First-principles data

LuWO4 in Cmmm
functional: DFT (r2SCAN)
bulk elastic modulus: 207 GPa

W₃MoO₈ in Pmm2
functional: HSE06+D3(BJ)
bulk elastic modulus: 134 GPa

Sr₃Ca₂Bi₂O₂ in P4̄m2
functional: MACE-MPA-0 (machine-learned potential)
bulk elastic modulus: 45 GPa

Sc₂TiGeN in P4/mmm
functional: DFT (PBEsol)
bulk elastic modulus: 137 GPa

Ca₂PtAu in Fm3̄m
functional: DFT (PBEsol)
bulk elastic modulus: 68 GPa

MoCoRh₅In in Pmmm
functional: DFT (PBEsol)
bulk elastic modulus: 247 GPa

MgHg₂Te₃ in Imm2
functional: PBEsol+D3(BJ)
bulk elastic modulus: 48 GPa

ScAlTa₂O₈ in Imm2
functional: MACE-MPA-0 (machine-learned potential)
bulk elastic modulus: 197 GPa

CaMgPt₂Al in I4̄m2
functional: DFT (PBEsol)
bulk elastic modulus: 97 GPa

MgAuZn in Pm
functional: PET-MAD-S 1.6 (machine-learned potential)
bulk elastic modulus: 83 GPa

PdNi₂AgIn₂ in Cmmm
functional: hybrid DFT (HSE06)
bulk elastic modulus: 101 GPa

MgCdH₂O₂F₂ in Pm
functional: SevenNet-0 (machine-learned potential)
bulk elastic modulus: 74 GPa

GaAl₃P₃As in Pmm2
functional: DFT (PBEsol)
bulk elastic modulus: 82 GPa

Ga₄AlAs₅ in I4̄
functional: PET-OMAD-S (machine-learned potential)
bulk elastic modulus: 64 GPa

NbRu₇ in Fmm2
functional: PET-MAD-S 1.6 (machine-learned potential)
bulk elastic modulus: 238 GPa

Ca₂SeH₂ in I4/mmm
functional: MACE-MPA-0 (machine-learned potential)
bulk elastic modulus: 52 GPa